DFT results

compound & space group & functional & result \\
\hline
Si$_{17}$C$_{18}$ & R3, rhombohedral & r²SCAN & optical dielectric constant 6.66; min. optical phonon freq. (Γ point) 172 cm^-1; highest zone-centre phonon wavenumber with the longitudinal-optical (LO) correction 981 cm^-1; average frequency ω$_{avg}$ of the polar lattice vibrations 805 cm^-1 \\
NaBiTi$_{2}$O$_{2}$F$_{8}$ & C2, monoclinic & r2SCANh & optical dielectric constant 3.00; min. optical phonon freq. (Γ point) -129 cm^-1; highest zone-centre phonon wavenumber with the longitudinal-optical (LO) correction 918 cm^-1 \\
HfO(SeO3) & C2/c & r²SCAN & optical dielectric constant 3.56 \\
LiTaOF$_{4}$ & P4/n, tetragonal & r2SCANh & optical dielectric constant 2.45; min. optical phonon freq. (Γ point) 49 cm^-1; highest zone-centre phonon wavenumber with the longitudinal-optical (LO) correction 936 cm^-1 \\
Ba$_{3}$Sc$_{2}$IrO$_{9}$ & P$\bar{3}$m1, trigonal & HSE06 & optical dielectric constant 5.05; min. optical phonon freq. (Γ point) 96 cm^-1; highest zone-centre phonon wavenumber with the longitudinal-optical (LO) correction 788 cm^-1; largest principal component of the Born dynamical charge on scandium 4.94 e; greatest of the three principal refractive indices 2.26 \\
Cs$_{2}$Zn$_{2}$(SO$_{4}$)$_{3}$ & P2$_{1}$3, cubic & HSE06 & optical dielectric constant 2.64; min. optical phonon freq. (Γ point) 30 cm^-1; highest zone-centre phonon wavenumber with the longitudinal-optical (LO) correction 1242 cm^-1 \\
MgBeSiO4 & Pnma & r²SCAN & optical dielectric constant 2.91; min. optical phonon freq. (Γ point) 135 cm^-1; highest zone-centre phonon wavenumber with the longitudinal-optical (LO) correction 1077 cm^-1 \\
Hg$_{2}$Zn$_{3}$S$_{5}$ & Imm2, orthorhombic & r2SCANh & optical dielectric constant 6.18; min. optical phonon freq. (Γ point) 28 cm^-1; highest zone-centre phonon wavenumber with the longitudinal-optical (LO) correction 335 cm^-1 \\
Mn$_{3}$Sb$_{2}$S$_{6}$ & Cmc2$_{1}$, orthorhombic & PBEsol+U, on the structure from r2SCAN+rVV10 & optical dielectric constant 11.81 \\
Zn2I3Br3 & C2 & r2SCANh & optical dielectric constant 3.83; min. optical phonon freq. (Γ point) 33 cm^-1; highest zone-centre phonon wavenumber with the longitudinal-optical (LO) correction 229 cm^-1 \\
MgGe$_{3}$Se$_{4}$ & R3, rhombohedral & B3LYP & optical dielectric constant 8.80; min. optical phonon freq. (Γ point) 56 cm^-1; highest zone-centre phonon wavenumber with the longitudinal-optical (LO) correction 259 cm^-1 \\
Sr$_{3}$SiO$_{5}$ & P4/ncc, tetragonal & r2SCAN0 & optical dielectric constant 3.00; min. optical phonon freq. (Γ point) 60 cm^-1; highest zone-centre phonon wavenumber with the longitudinal-optical (LO) correction 1027 cm^-1 \\
LaAlN$_{2}$ & P2$_{1}$/c, monoclinic & HSEsol & optical dielectric constant 5.85; min. optical phonon freq. (Γ point) 54 cm^-1; highest zone-centre phonon wavenumber with the longitudinal-optical (LO) correction 872 cm^-1 \\
SrPrIO$_{6}$ & P$\bar{3}$1c, trigonal & r2SCAN0 & optical dielectric constant 3.02; min. optical phonon freq. (Γ point) -70 cm^-1; highest zone-centre phonon wavenumber with the longitudinal-optical (LO) correction 781 cm^-1 \\
Na$_{2}$MgMnF$_{6}$ & P2$_{1}$/c, monoclinic & HSE06, on the structure from r2SCAN+U & optical dielectric constant 1.98 \\
Te$_{2}$SO$_{7}$ & Pmn2$_{1}$, orthorhombic & r²SCAN & optical dielectric constant 3.80 \\